Computed values

[PET-OMAD-S (machine-learned potential)] GaB₂N₂P (space group No. 156): compression modulus = 205 GPa
[DFT-PBEsol] Zn₄HgCdTe₆ (space group No. 156): hole eff. mass (directional harmonic avg.) = 0.162 m_0
[DFT-r2SCAN] ordered RuSi₀.₇₅Ge₀.₂₅ (space group No. 146) (remark: doubtful: the gap is so narrow that the bands may be inverted): hole eff. mass (directional harmonic avg.) = 1.297 m_0
[DFT-r2SCAN] NiFe₃Co₄ (space group No. 115), pressurized to 3 GPa: volume = 11.0 Å³/atom